Calculated properties

r²SCAN predicts that CuSc2TaN4 (P-3m1, #164) has a theoretical energy band gap of 0.00 eV.

HSE gives RaMn2N2 (I4/m, #87) a theoretical energy band gap of 0.00 eV.

GGA-PBEsol predicts that ScTiFe2 (Cmcm, #63) has a theoretical energy band gap of 0.00 eV.

r²SCAN predicts that Sr3V2MoGe3 (P2_1/c, #14) has a theoretical energy band gap of 0.00 eV.

r²SCAN gives Zr9C (P6322) a theoretical energy band gap of 0.00 eV.

r²SCAN+U+rVV10 predicts that FeBrCl2 (C2/c, #15) has a theoretical energy band gap of 1.23 eV.

r²SCAN+rVV10 predicts that VSb3S6 (P2_1/m, #11) has a theoretical energy band gap of 0.44 eV.

r²SCAN predicts that ordered Sc0.5In0.5N (P4/mmm, #123) has a theoretical energy band gap of 1.01 eV.

r²SCAN+U gives Ru2VO4F2 (Pbcn) a theoretical energy band gap of 0.00 eV.

HSE predicts that Rb2K3Ag4TbCu4F32 (P4, #75) (remark: 4f levels left out) has a theoretical energy band gap of 3.66 eV.

r²SCAN+rVV10 predicts that Cu2MnHfS4 (Cc, #9) has a theoretical energy band gap of 1.13 eV.

r²SCAN gives TcNiSi2 (C2, #5) a theoretical energy band gap of 0.00 eV.

r²SCAN+rVV10 gives Ni2Sc2Te5 (R-3m, #166) a theoretical energy band gap of 0.00 eV.

r²SCAN predicts that Li2FeTe2 (C2/m, #12) has a theoretical energy band gap of 0.78 eV.

r²SCAN gives Ba2NiThO6 (P6_3/mmc, #194) a theoretical energy band gap of 2.11 eV.

HSE gives MgGaZrN3 (R3m, #160) a theoretical energy band gap of 2.61 eV.

r²SCAN+rVV10 gives RbCaScS3 (P2_1/m, #11) a theoretical energy band gap of 2.11 eV.

r²SCAN predicts that IrCuZn3 (Cmmm, #65) has a theoretical energy band gap of 0.00 eV.

HSE predicts that PbNi4O8 (P-1) has a theoretical energy band gap of 1.60 eV.

r²SCAN+rVV10 gives PtV2Te3 (R-3m, #166) a theoretical energy band gap of 0.00 eV.

r²SCAN+U gives Sr2VO4 (I4/mmm, #139) a theoretical energy band gap of 0.94 eV.

r²SCANh gives indium vanadate (Pnma, #62) a theoretical energy band gap of 4.25 eV.

r²SCAN predicts that NaZnAs (Pnma, #62) has a theoretical energy band gap of 0.87 eV.

GGA-PBEsol gives Cr6CN3 (R3, #146) a theoretical energy band gap of 0.00 eV.